DFT results

Crystal, Space group, System, Theory, Remark, Result
ordered Mg0.5Cd0.5SnO3, "Cm, #8", -3% uniaxial deformation along [100], DFT-PBE, -, cell length a 11.46 Å; b-axis lattice constant 3.274 Å; lattice parameter c 7.486 Å; mass density 5.780 g/cm³; avg. NN distance rNN 2.052 Å; shortest O–neighbor distance in the first coordination shell 1.991 Å
Al3Co3MoTi, "R-3m, #166", -, MACE-MPA-0 (machine-learned potential), without LO-TO splitting, ω_max(Γ) 381 cm^-1